DFT-r2SCAN predicts that a hexagonal YLa(10-10) slab (P63/mmc, No. 194) (slab thickness = 6.4 Å) has a work function φ of 3.09 eV.
optB88-vdW predicts that a sheet of ScInSe3 (P3m1) (3 layers) (remark: doubtful) has a work function φ of 3.83 eV.
DFT-r2SCAN predicts that the (010) surface of TaWMo2 (Cmm2) (11.4 Å film) has a work function φ of 4.68 eV.
RPBE gives a nanosheet of monoclinic FePTe3 (C2/m, No. 12) (thickness of 2 layers) (remark: doubtful) a work function φ of 4.55 eV.
r2SCAN+rVV10 predicts that an orthorhombic TiSi(100) slab (Cmmm, No. 65) (slab thickness = 3.6 Å) has a work function φ of 3.82 eV.
DFT-PBEsol predicts that a (110) film of AuIn (about 8 Å thick, with Cu for the outermost Au) has a work function φ of 4.33 eV.
DFT-PBE predicts that the (100) surface of TaVP2 (Imm2) (8.0 Å film) has a work function φ of 4.70 eV.
revPBE gives an orthorhombic VTiSi4(110) slab (F222, No. 22) (slab thickness = 8.1 Å) a work function φ of 4.01 eV.
r2SCAN+D3(BJ) predicts that a sheet of TaWS2Te2 (Cm) (2 layers) (remark: doubtful) has a work function φ of 5.65 eV.
DFT-PBEsol predicts that the (100) surface of CoPdGeSi (P21) (9.4 Å film) has a work function φ of 4.64 eV.
DFT (LDA) gives the (110) surface of Fe3NiB2 (Fmm2) (7.0 Å film) a work function φ of 4.92 eV.
DFT-r2SCAN predicts that a rhombohedral AuPt(10-10) slab (R-3m, No. 166) (slab thickness = 6.5 Å) has a work function φ of 5.57 eV.
DFT (LDA) predicts that a tetragonal InYN2(001) slab (I41/amd, No. 141) (slab thickness = 9.3 Å) (remark: doubtful) has a work function φ of 4.10 eV.
rev-vdW-DF2 gives a monoclinic Sn5Sb(010) slab (Cm, No. 8) (slab thickness = 6.0 Å) a work function φ of 4.19 eV.
DFT-PBE gives a tetragonal PdCoFe2(110) slab (P4/mmm, No. 123) (slab thickness = 7.6 Å) a work function φ of 4.66 eV.
DFT-PBEsol predicts that a tetragonal Pt5CoFe4(110) slab (P4/mmm, No. 123) (slab thickness = 3.8 Å) has a work function φ of 5.16 eV.